Ni2GeS3 (Cc) by HSE06 hybrid DFT -> calculated min. direct gap 0.48 eV
double perovskite Cs2AgAsBr6 by HSE06 hybrid DFT -> calculated min. direct gap 2.63 eV, calculated Eg^SOC 1.37 eV
C4H4BrKN2O3 (P21/c) by HSE06 hybrid DFT -> calculated min. direct gap 4.50 eV, calculated Eg^SOC 4.40 eV
Bi1 O12 Tl2 W3 (R-3m) by HSE06 hybrid DFT -> calculated min. direct gap 2.06 eV
C5H6N3Br (P-1) by r2SCAN+rVV10 -> calculated min. direct gap 2.92 eV
NaAg2SbCl6 (R3) by HSE06 hybrid DFT -> calculated min. direct gap 4.21 eV, calculated Eg^SOC 3.92 eV, calculated SOC-corrected minimum direct gap 4.02 eV
K2N2SO5 (Pnma) by HSE06 hybrid DFT -> calculated min. direct gap 4.60 eV, calculated Eg^SOC 4.60 eV
Br2 Ge1 Tb2 (P-3m1) by HSE06 hybrid DFT (remark: 4f levels left out) -> calculated min. direct gap 0.84 eV